Crystal & Space group & Theory & Mass density [g cm⁻³] & E$_{compound}$ − E$_{competing}$ phases [meV per atom] & Cohesion energy [eV/atom] & DOS(E$_F$) [per eV per atom] \\
\hline
LiCa$_2$ZnN & P4/mmm, tetragonal & r2SCAN & 2.81 & 179 & 2.84 & 0.31 \\
Y$_6$Al$_3$O & Cmc2$_1$, orthorhombic & r2SCAN & 4.09 & 87 & 4.69 & 0.68 \\